Simulation summary

rVV10 predicts that BiSb$_3$STe$_5$ in #6 has a Voigt–Reuss–Hill shear modulus of 18.66 GPa, a Young's modulus E in the Hill approximation of 46.69 GPa and a ν$_{VRH}$ of 0.251. MACE-MPA-0 (machine-learned potential) gives tetragonal Ru3ZnSiGe in I4/mmm, No. 139 a Voigt–Reuss–Hill shear modulus of 89.64 GPa, a Young's modulus E in the Hill approximation of 235.4 GPa, a highest zone-center phonon frequency of the computed cell of 293.0 cm^-1, a ν$_{VRH}$ of 0.313, a polycrystalline longitudinal sound velocity of 5.834 km s⁻¹ and a v$_t$ (polycrystal) of 3.043 km s⁻¹. PBEsol gives Hg3AsClI2 in Pm a Voigt–Reuss–Hill shear modulus of 6.89 GPa, a Young's modulus E in the Hill approximation of 18.02 GPa, a ν$_{VRH}$ of 0.307, a polycrystalline longitudinal sound velocity of 1.872 km s⁻¹ and a v$_t$ (polycrystal) of 0.987 km s⁻¹. MACE-MPA-0 (machine-learned potential) gives SrTa2S6 in P-31m a Voigt–Reuss–Hill shear modulus of 15.31 GPa, a Young's modulus E in the Hill approximation of 41.16 GPa, a stiffness matrix element C11 of 88.89 GPa, a stiffness matrix element C12 of 39.98 GPa, a stiffness matrix element C13 of 28.19 GPa and a stiffness matrix element C33 of 49.00 GPa.